Calculated properties

| crystal | case | method | remark | result |
|---|---|---|---|---|
| the reaction CHOH* → HCO* + H* on Si-terminated HfSi(210) (axes b < c < a) | - | RPBE//rev-vdW-DF2 | not checked against measurements | reaction energy for separately adsorbed reactants and products -0.45 eV |
| Hf(NH3)Cl4(a) → HfCl4(a) + NH3(a), HfN(100), Hf/N termination | - | RPBE//rev-vdW-DF2 | this method puts whole depositions too far uphill | reaction energy for separately adsorbed reactants and products 0.19 eV |
| CH3CCCHCCHCH(a) → CHCHCCHC(a) + CH3C(a), CoSi2(110), Co/Si termination | - | RPBE//rev-vdW-DF2 | not checked against measurements | reaction energy for separately adsorbed reactants and products 0.12 eV |
| Si0.5Ge0.5(100)-(2×1), with one Cl on each dimer atom | etch step (*Ge)2SiCl2 → the surface without it + SiCl2(g) (SiCl2 leaving; once the site has reacted with 1 HCl), at the Si that starts bonded to Cl at 2.05, Cl at 2.07, Ge at 2.40 and Ge at 2.41 Å, whose 2.41 Å bond breaks, whose 2.40 Å bond breaks, 1.22 nm² cell | r²SCAN+rVV10 | this method missed its lab check on desorption; includes the strain of a crowded layer; one random arrangement of the alloy | rxn energy (to sep. products) 2.52 eV; E_des of the gaseous product 0.76 eV |
| splitting of CH3N(CH)CH2CH2N(CH3)CH3* into CH3N(CH3)CH2CH2NCH3* and CH* on the Ni2Al3(10-11) surface with aluminum as the outermost layer | - | RPBE//rev-vdW-DF2 | not checked against measurements | reaction energy for separately adsorbed reactants and products -1.75 eV |
| the reaction Al(CH3CH(CH2)CH3)3Cl* + Co(tmeda)Cl* → Co(CH3CH(CH2)CH3)(tmeda)Cl* + Al(CH3CH(CH2)CH3)2Cl* on Al/Co-terminated CoAl(110) | tmeda: tetramethylethylenediamine | optB88-vdW//rev-vdW-DF2 | this method puts whole depositions too far uphill; a bond is so stretched that an adsorbate may be little more than its pieces | reaction energy for separately adsorbed reactants and products -0.22 eV |
| TiO2 termination of the clean tetragonal SrTiO3(001) surface | etch step *TiBr + HBr(g) → *TiBr-Br + H (on 1 O) (HBr splitting its H-Br bond; once the site has reacted with 1 HBr), 1.21 nm² supercell | ωB97M-V//r²SCAN+rVV10 | not checked against measurements; other bonds change too | energy change from the separated reactants to the product -1.76 eV |
| decomposition of surface-bound CH2CHCH to surface-bound CHCHCH and hydrogen adatom on Ir(100) | - | RPBE//rev-vdW-DF2 | not checked against measurements | reaction energy for separately adsorbed reactants and products -0.53 eV |